First-principles data

At the DFT-HSE06 level, near-interface V_O, SiO2 on the polar faces of Al0.25Ga0.75N (4.1 Å inside the a-SiO2 layer, measured from interface 2 with the N-face (000-1) of Al0.25Ga0.75N, site bonded to 2 Si atoms) (remark: one site in one model; a metastable level; this method missed its lab check) shows an optical (vertical) defect level for charge +2 → +1, referenced to the valence band edge of Al0.25Ga0.75N of 3.89 eV, a relaxation energy after the vertical transition from charge +2 to +1 of 2.66 eV and a mass-weighted displacement ΔQ between charge states +2 and +1 of 6.7 amu^½ Å.